DFT results

formula	symmetry	case	theory	calculated gap between filled and empty levels [eV]
ZnCdTe2	R3m, #160	neutral antisite Zn on the Te sublattice (Zn_{Te}) (next to 1 Cd and 3 Zn), biaxial ε∥ = -3% in (0001) ({111} in cubic indices), 28 atoms/cell	PBEsol	0.154